DFT results

formula & symmetry & functional & formation energy per atom [eV/atom] \\
\hline
IrLi$_{3}$Pd$_{2}$ & P$\bar{6}$m2 & GGA-PBEsol & -0.32 \\
B$_{2}$CaH$_{6}$ & R$\bar{3}$ & r²SCAN & -0.38 \\
AsPoSc & P4/nmm & r2SCAN+rVV10 & -0.94 \\
LiBiSe2 & Fdd2 & r2SCAN+rVV10 & -0.80 \\
ordered RbBr$_{0.5}$Cl$_{2.5}$ & R$\bar{3}$m & r2SCAN+rVV10 & -1.28 \\
BaCdSbH & P4/nmm & r2SCAN+rVV10 & -0.73 \\
Cs2Ni3P3 & P-6m2 & r2SCAN+rVV10 & -0.49 \\
INbTe$_{4}$ & P$\bar{1}$ & r2SCAN+D4 & -0.39 \\
Rb2Te & Pnma & HSE06+D3 & -1.16 \\
BaY2MgO5 & Immm & r²SCAN & -3.43 \\
LiN$_{2}$Ni$_{2}$Sr & Amm2 & r2SCAN+rVV10 & -0.38 \\
CaHgPb & P6$_{3}$mc & r²SCAN & -0.52 \\